orthorhombic ordered In<sub>0.5</sub>Ga<sub>0.5</sub>P (Pmn2<sub>1</sub>, orthorhombic), under biaxial strain of -1.5% in the (001) plane | r²SCAN | energy relative to the unstrained cell: 3.885 meV/atom | mean in-plane stress, positive in tension: -1.853 GPa
Ga5PAs4 (I-4), +0.75% biaxial strain in the (001) plane | GGA-PBE | energy relative to the unstrained cell: 0.877 meV/atom | mean in-plane stress, positive in tension: 0.816 GPa
TiSiC2 (P63mc), -1.6% biaxial strain in the (11-20) plane | PET-MAD-S 1.6+D3(BJ) (machine-learned potential) | energy relative to the unstrained cell: 7.538 meV/atom | mean in-plane stress, positive in tension: -6.532 GPa
α-quartz SiO2 (P3221), +3% uniaxial strain along [1-100] | r²SCAN | energy relative to the unstrained cell: 2.641 meV/atom | uniaxial stress, positive in tension: 2.261 GPa
SrCeO3 (P3m1), -3% biaxial strain in the (0001) plane, other dimensions held | PBEsol+U | energy relative to the unstrained cell: 30.25 meV/atom | mean in-plane stress, positive in tension: -11.53 GPa
SnMoS4 (P-6m2), -1.2% biaxial strain in the (0001) plane | rev-vdW-DF2 | energy relative to the unstrained cell: 4.476 meV/atom | mean in-plane stress, positive in tension: -2.893 GPa
Sn<sub>2</sub>TiS<sub>6</sub>, isolated sheet, isotropic in-plane strain of -0.75% | DFT-LDA | energy relative to the unstrained cell: 1.310 meV/atom | mean in-plane stress, positive in tension: -0.714 N/m
trigonal ordered In<sub>0.75</sub>Ga<sub>0.25</sub>Se (P3m1, trigonal), under biaxial strain of -1% in the (11-20) plane | PBE+D3(BJ) | energy relative to the unstrained cell: 1.077 meV/atom | mean in-plane stress, positive in tension: -0.590 GPa
trigonal Ga<sub>3</sub>InN<sub>3</sub>Sb (P3m1, trigonal), under biaxial strain of -2% in the (0001) plane | GFN1-xTB (tight binding) | energy relative to the unstrained cell: 8.455 meV/atom | mean in-plane stress, positive in tension: -4.644 GPa
BaSrW2O8 (I-4), +0.75% biaxial strain in the (001) plane | DFT-LDA | energy relative to the unstrained cell: 0.745 meV/atom | mean in-plane stress, positive in tension: 1.045 GPa
K2HgO2 (I4/mmm), -1% biaxial strain in the (110) plane | GGA-PBE | energy relative to the unstrained cell: 1.198 meV/atom | mean in-plane stress, positive in tension: -0.920 GPa
monoclinic NbHfNO<sub>3</sub> (P2<sub>1</sub>, monoclinic), under biaxial strain of -0.5% in the (001) plane | GGA-PBEsol | energy relative to the unstrained cell: 0.903 meV/atom | mean in-plane stress, positive in tension: -2.334 GPa